Relaxed structures from a DFT study of N on O's site near the interface of amorphous HfO2 on amorphous InGa3Zn2O8

They can include metastable forms and reference structures, such as a clean host or a free molecule. Learned potentials proposed many of the starting structures, and made any amorphous part.

A periodic cell (Ga60Hf80In20NO319Zn40, charge +2, net moment 1 μB), relaxed in HSE06:
520
Lattice="11 11 0 -11 11 0 0 0 25.96" pbc="T T T"
O -4.76 8.443 0.015
Ga 0.834 4.85 0.15
Ga 0.874 15.863 0.199
O 0.645 1.35 0.39
O 0.64 12.35 0.396
Ga 1.799 9.377 0.544
O 4.434 5.831 0.608
Ga -9.202 9.368 0.571
O 4.307 11.013 0.646
O -6.711 11 0.672
O 4.486 16.763 0.726
O 3.448 8.495 0.848
O 0.548 19.037 0.809
O -0.717 5.858 0.902
O 0.443 8.139 0.857
O -7.565 8.468 0.923
Zn -6.189 12.894 1.041
Zn 4.763 12.915 0.991
O -0.748 16.846 0.968
In -1.242 2.448 1.096
In -1.237 13.423 1.119
O -3.245 9.938 1.297
O 7.681 10.004 1.29
O 1.82 5.505 1.627
O -3.826 5.858 1.686
Zn -3.679 11.804 1.719
Zn 7.28 11.887 1.702
O 1.821 16.504 1.688
Zn 7.052 7.948 1.793
Zn -3.933 7.97 1.77
In -1.186 9.773 1.827
In 9.742 9.839 1.849
O -3.862 16.786 1.788
O -10.005 10.365 1.947
O 1.068 10.38 1.957
Ga -6.514 9.759 2.091
Ga 4.5 9.788 2.072
Ga -9.595 12.289 2.145
Ga 1.416 12.289 2.149
O 6.221 13.647 2.127
Zn 5.687 15.604 2.065
Ga 0.53 6.776 2.244
O -7.842 13.031 2.19
O 3.16 13.027 2.19
O -4.694 13.489 2.228
Ga 0.507 17.77 2.275
O -2.007 18.808 2.321
O 0.588 3.026 2.391
In 3.505 6.747 2.351
O -2.003 7.751 2.358
O 0.599 14.013 2.412
O -2.083 3.755 2.529
Ga -2.111 5.645 2.525
O -1.637 11.841 2.502
O 9.327 11.885 2.479
Ga -2.094 16.598 2.537
In 3.452 17.767 2.468
O -2.072 14.709 2.575
Zn -5.051 15.399 2.599
Zn 2.609 3.848 2.679
Zn 2.614 14.836 2.719
O 5.208 8.08 2.834
O -5.793 8.06 2.871
O -5.236 10.981 2.99
O 5.772 11.071 2.983
O 1.777 7.84 3.087
O 1.704 18.855 3.152
O 4.224 4.92 3.349
O 4.216 15.908 3.373
O -0.398 5.809 3.523
O -7.69 10.168 3.454
O 3.366 10.164 3.476
Zn 7.553 13.925 3.593
O -0.402 16.785 3.556
Ga 1.554 9.63 3.719
Ga -9.512 9.656 3.733
Zn -6.95 11.986 3.7
Zn 4.063 12.015 3.706
Zn -3.234 13.693 3.74
Ga 0.148 4.078 3.876
Ga 0.148 15.055 3.896
O -0.7 9.604 3.967
O -0.735 20.65 3.985
O 1.19 11.741 4.095
O -9.842 11.753 4.082
O -2.805 6.025 4.307
O -2.791 17.069 4.293
O 1.89 4.287 4.543
In -1.954 7.934 4.5
Ga -4.263 10.619 4.471
Ga 6.728 10.654 4.475
In -0.883 11.728 4.521
In 10.074 11.804 4.516
In -1.984 18.981 4.491
O 1.881 15.249 4.588
Ga -5.562 7.861 4.716
Ga 5.396 7.881 4.7
O -3.904 8.863 4.7
O 7.057 8.884 4.661
O 3.483 6.912 4.884
O -2.978 11.963 4.943
O -4.474 14.682 4.859
O 3.453 17.884 4.889
O -0.762 2.973 5.031
O 8.023 11.934 4.969
O -0.797 13.946 5.031
Ga 3.441 5.074 5.144
O 6.622 14.553 5.099
Ga 3.447 16.041 5.169
O -7.3 12.946 5.269
O 3.703 12.965 5.278
Ga -3.781 16.218 5.529
Ga -3.783 5.184 5.564
O 1.603 9.268 5.57
O 1.593 20.295 5.586
O -5.109 6.422 5.718
O 5.911 6.463 5.712
O -5.125 11.212 5.978
O 5.863 11.217 6
In -9.089 12.251 6.012
In 1.926 12.257 6.015
Ga 2.759 8.015 6.141
Zn -5.911 13.934 6.1
Ga 2.741 19.016 6.123
Zn 5.083 13.902 6.175
O -6.441 8.68 6.334
O 4.561 8.689 6.354
O -1.279 7.885 6.458
O -1.299 18.9 6.452
O -0.203 0.327 6.566
O -0.201 11.3 6.561
Zn 0.015 9.295 6.685
Zn -0.009 20.319 6.681
Ga -0.556 3.39 6.803
O 4.089 4.537 6.807
Ga -3.568 12.061 6.786
Ga 7.441 12.079 6.779
Ga -0.563 14.381 6.8
O 4.076 15.521 6.84
Ga -6.274 10.363 7.108
Ga 4.733 10.366 7.135
O -3.059 16.162 7.239
O 1.064 2.652 7.298
O -0.476 5.133 7.305
O -3.069 5.183 7.288
O 1.042 13.623 7.309
O -0.472 16.126 7.297
Zn -5.355 7.216 7.415
Zn 5.652 7.236 7.416
O -7.981 11.003 7.381
O 3.017 10.999 7.385
O -4.671 13.351 7.509
O -1.907 2.318 7.584
Ga -1.888 6.604 7.626
O -1.913 13.306 7.579
O 6.321 13.308 7.586
Ga -1.882 17.593 7.606
O 2.03 7.418 7.714
O 2.034 18.421 7.711
O -2.697 10.737 7.785
O 8.293 10.746 7.816
O -3.613 7.638 8.235
Ga -1.09 11.624 8.198
Ga 9.905 11.631 8.208
Zn 0.915 5.883 8.278
O 7.393 7.618 8.263
Zn 0.917 16.886 8.272
O -5.227 10.414 8.6
O 5.763 10.361 8.645
In -3.305 3.596 8.681
Ga 4.226 4.671 8.747
O 0.387 9.803 8.667
In -3.305 14.601 8.667
O 0.391 20.805 8.663
Ga 4.21 15.663 8.771
O -6.463 6.644 8.893
O 4.541 6.645 8.893
Ga -3.571 9.404 8.853
Ga 7.449 9.392 8.884
Ga -8.815 10.337 8.89
Ga 2.183 10.33 8.891
Zn 1.773 2.654 9.012
Zn 1.778 13.643 9.011
O -7.226 13.889 9.148
O -0.813 6.893 9.22
Zn -5.553 12.562 9.155
Zn 5.46 12.56 9.202
O 3.766 13.875 9.16
O -0.822 17.883 9.21
Ga 2.839 7.382 9.448
Ga 2.84 18.387 9.446
O 2.36 5.466 9.601
O -7.556 9.176 9.571
O 3.443 9.167 9.553
O -4.974 15.63 9.559
O 6.016 15.624 9.58
O 2.36 16.462 9.595
Ga -0.294 8.679 10.012
O -9.06 11.778 9.96
O 1.944 11.765 9.97
O -1.116 11.988 10.028
O 9.895 11.986 10.039
Ga -0.286 19.681 10.007
O -2.069 9.318 10.126
O 8.943 9.295 10.149
O -3.84 13.052 10.063
O 7.175 13.057 10.103
In -4.689 6.636 10.194
In 6.328 6.635 10.195
O -2.157 15.165 10.45
O -2.13 4.159 10.46
O -4.597 8.831 10.473
O 6.43 8.82 10.523
O 1.327 7.835 10.611
Ga 4.86 9.89 10.63
O 1.322 18.829 10.602
Ga -1.45 5.871 10.691
Ga -6.152 9.896 10.664
O 1.114 14.134 10.745
Ga -1.458 16.873 10.686
O 1.118 3.147 10.752
O -6.184 11.717 10.76
O 4.821 11.711 10.787
Ga -2.717 11.936 10.997
Ga 8.307 11.942 11.023
Zn -10.523 11.441 11.134
Zn 0.466 11.433 11.117
O -2.865 6.856 11.178
In -7.703 12.995 11.202
In 3.292 12.99 11.213
O -2.862 17.849 11.227
Ga 1.837 4.801 11.385
Ga 1.834 15.793 11.381
Zn 7.217 14.499 11.549
Zn -3.786 14.477 11.552
O 3.515 4.01 11.722
O -0.018 5.334 11.699
Ga -3.072 8.807 11.669
Ga 7.962 8.796 11.723
O 3.521 15.013 11.698
O -0.028 16.308 11.673
O 5.107 6.62 11.885
O -5.933 6.669 11.865
O 0.066 9.596 11.864
O 0.077 20.603 11.869
In -0.73 3.164 12.031
In -0.738 14.143 12.002
O -3.333 10.688 12.193
O 7.745 10.681 12.232
O 4.46 9.348 12.329
O -6.501 9.38 12.377
Ga 1.118 8.041 12.497
O -2.667 13.097 12.489
O 8.327 13.121 12.512
Ga 4.706 16.057 12.534
Ga 1.096 19.029 12.492
Ga 4.719 5.023 12.568
O -0.057 1.301 12.804
O 2.116 6.331 12.844
O -0.047 12.286 12.793
O 2.094 17.32 12.823
O -8.229 11.932 12.903
O 2.783 11.961 12.934
O -4.808 15.038 13.014
O 6.23 15.15 12.985
Zn 5.668 8.066 13.126
Zn -5.338 8.06 13.173
O 1.262 3.704 13.343
O 1.261 14.703 13.319
O -0.413 7.392 13.426
O -3.431 8.258 13.361
O 7.579 8.252 13.436
O -0.45 18.372 13.38
Zn -0.644 10.441 13.453
Zn 10.33 10.428 13.458
Zn -7.622 10.197 13.591
Zn 3.461 10.235 13.598
O -1.302 4.225 13.818
O -1.306 15.192 13.794
Hf 0.253 16.505 13.843
Hf 0.273 5.509 13.88
Hf 1.525 1.909 14.096
O 2.068 8.631 14.071
Hf -3.62 11.796 14.062
Hf 7.417 11.873 14.081
Hf 1.5 12.926 14.099
O 2.054 19.606 14.066
O 4.335 5.237 14.433
O 4.284 16.242 14.381
Zn -2.087 7.476 14.491
Zn -2.15 18.299 14.521
Hf 3.185 6.932 14.69
O -2.097 10.697 14.713
O 5.698 13.079 14.736
Hf 3.15 17.922 14.705
O 8.893 10.701 14.756
O -5.31 13 14.773
O 4.891 8.004 14.9
O -6.093 7.914 14.967
O -10.46 10.848 15.031
Hf 5.763 15.064 15.047
O 0.51 10.862 15.082
Hf -5.234 14.991 15.081
O -4.89 10.58 15.248
O 6.075 10.681 15.183
O -2.602 13.128 15.333
O 8.458 13.162 15.349
O 1.694 5.651 15.383
O 1.648 16.656 15.358
O -7.738 10.519 15.507
O 3.28 10.586 15.5
O -8.007 13.361 15.513
O 2.928 13.399 15.529
O -3.624 16.071 15.473
O -3.638 5.082 15.621
O -0.926 16.921 15.593
O 0.339 2.256 15.731
O -0.865 5.932 15.652
O 0.244 13.302 15.703
Hf -1.837 4.097 15.822
Hf -1.805 15.021 15.795
O -3.003 7.894 16.14
Hf 1.568 9.475 16.106
Hf -6.408 11.869 16.111
Hf -1.112 11.861 16.103
Hf 9.936 11.868 16.104
Hf 4.57 12.004 16.113
Hf 1.521 20.474 16.159
Hf 6.18 8.962 16.318
O -3.154 18.643 16.268
Hf -4.821 8.812 16.396
O 2.686 7.691 16.568
O 2.658 18.673 16.599
O -0.052 19.09 16.668
O 0.025 8.114 16.755
O 5.403 15.007 17.041
Hf 1.815 2.972 17.135
O -0.022 4.103 17.121
Hf 0.711 6.194 17.077
O -0.059 15.147 17.103
Hf 0.673 17.204 17.058
Hf 1.77 13.993 17.155
O -5.41 15.125 17.166
O 5.433 7.353 17.385
O 10.231 10.376 17.449
O -0.945 10.413 17.521
Hf -4.012 16.953 17.481
O -5.508 7.192 17.561
O -5.003 12.178 17.582
O 5.94 12.271 17.587
O -2.556 4.246 17.735
O -2.575 15.438 17.664
Hf -1.832 19.532 17.734
Hf -4.15 5.603 17.818
Hf -1.851 8.476 17.755
O -6.074 9.741 17.85
O 4.963 9.847 17.782
O 7.541 9.78 17.754
O -1.482 1.777 17.908
O -3.529 9.631 17.906
O 2.214 10.03 17.877
O -8.826 10.065 17.903
O -7.444 12.882 17.874
O -1.512 12.912 17.869
O 3.463 12.91 17.901
O 2.156 15.834 18.007
O 2.217 4.802 18.054
Hf 3.716 8.241 18.306
Hf -7.331 8.098 18.417
O 1.105 1.708 18.493
O 1.004 12.699 18.501
O -2.747 6.827 18.684
Hf -5.69 13.757 18.715
O -2.75 17.945 18.712
Hf 5.248 13.862 18.793
Hf -0.976 3.586 18.921
O -0.223 5.752 18.934
Hf -1.031 14.728 18.906
O -0.276 16.832 18.906
O 1.655 18.547 18.996
O 1.854 7.43 19.092
Hf -4.567 10.879 19.185
Hf 6.428 11.003 19.181
Hf -0.895 11.498 19.233
Hf 10.107 11.337 19.251
Hf -8.276 11.486 19.304
Hf 2.666 11.502 19.316
O 5.551 5.827 19.397
N 4.365 6.426 19.512
O -0.825 8.37 19.538
O 6.113 15.736 19.454
O -0.85 19.582 19.512
O -4.03 13.253 19.746
O 3.82 17.456 19.652
O 6.898 13.092 19.785
Hf 1.677 5.51 19.932
O -6.306 11.933 19.95
Hf 1.761 16.655 19.902
O 4.62 11.953 19.96
O -7.718 9.433 20.093
O 3.336 9.451 20.056
O 0.782 10.741 20.124
O -2.622 10.832 20.084
O 8.355 10.789 20.072
O -2.25 15.602 20.232
O 0.695 3.818 20.32
O -2.122 4.492 20.31
O -10.155 10.853 20.252
O 0.672 14.935 20.277
O -1.07 1.991 20.429
O -6.485 14.514 20.429
O 4.178 14.468 20.435
Hf -1.554 6.491 20.461
Hf 0.982 8.741 20.492
O -1.177 13.144 20.486
Hf -1.544 17.534 20.462
Hf 0.996 19.803 20.529
O -4.848 9.743 20.889
O 6.154 9.79 20.91
O 2.312 12.65 21.095
O -8.523 12.707 21.055
Hf 4.7 16.354 21.194
O 0.39 6.76 21.286
O -2.932 7.701 21.325
Hf 7.502 14.314 21.271
O 0.399 17.851 21.254
O -2.932 18.715 21.328
Hf 4.72 5.342 21.407
Hf -3.319 14.227 21.355
Hf 0.605 2.155 21.511
Hf 0.53 13.377 21.566
O 2.663 5.639 21.668
O 2.618 16.612 21.731
Hf 4.392 9.103 21.847
Hf -2.88 9.649 21.791
Hf 8.104 9.656 21.802
Hf -6.61 9.069 21.881
O -0.718 9.469 21.925
O -4.317 15.904 21.941
O -0.732 20.512 21.915
O -4.407 4.958 21.997
O -5.731 7.207 22.007
Hf -6.715 13.019 22.008
Hf 4.164 13.047 22
O 5.298 7.224 22.07
O 2.292 8.453 22.102
O 2.288 19.457 22.154
O -1.9 5.741 22.526
O -6.715 10.996 22.527
O 4.204 11.007 22.503
O -4.712 13.146 22.523
O 6.17 13.189 22.502
O -1.839 16.719 22.458
O -2.347 2.796 22.861
O -6.781 14.955 22.947
O 4.199 15.009 22.898
Hf -3.786 6.724 22.967
O -2.255 13.833 23.021
Hf -3.721 17.682 22.964
O 0.485 3.394 23.081
Hf 1.62 6.802 23.065
Hf 1.615 17.782 23.083
O 0.48 0.887 23.221
O 0.412 11.98 23.227
O 0.481 14.538 23.153
O -3.877 8.775 23.428
O 7.241 8.699 23.499
O -2.32 10.763 23.464
O 8.675 10.762 23.495
Hf -0.322 10.172 23.726
Hf -0.348 21.142 23.746
Hf -1.308 4.298 23.773
O 0.381 8.228 23.977
O -6.742 8.945 24.015
O 4.271 8.984 23.984
O -7.82 12.705 24.012
O 3.148 12.744 24.003
Hf -1.37 15.443 23.958
O 0.285 19.202 23.954
O 3.129 6.368 24.303
O 5.82 5.958 24.435
Hf 7.084 13.24 24.393
O 3.091 17.383 24.394
O 0.293 5.786 24.458
O -5.221 5.998 24.474
Hf -3.874 13.207 24.466
O 0.313 16.816 24.547
Hf -7.056 10.874 24.583
Hf 3.916 10.899 24.552
Hf 1.291 2.162 24.666
O -4.902 11.325 24.724
O 6.081 11.334 24.663
Hf 1.257 13.204 24.68
O -2.5 17.484 24.741
O -2.606 6.808 24.77
Hf 4.131 15.512 24.788
O -2.966 4.004 24.946
Hf 4.137 4.5 24.871
O -9.066 10.306 24.978
O 1.917 10.334 24.954
Hf -3.485 9.94 25.127
Hf 7.489 9.971 25.148
O -2.989 14.935 25.118
Hf 4.645 7.484 25.288
Hf -0.809 7.365 25.365
Hf -6.388 7.479 25.369
O -5.58 14.012 25.444
O 5.416 14.034 25.394
Hf -0.825 18.373 25.427
O -0.338 3.485 25.488
O 2.311 3.827 25.457
O -1.379 9.439 25.458
O 2.33 14.837 25.48
O -1.407 20.415 25.519
O -0.325 14.512 25.555
Zn -3.751 5.531 25.779
O -2.746 12.292 25.9
O 8.206 12.366 25.879
Zn -3.877 16.457 25.877
O 6.308 8.369 25.957
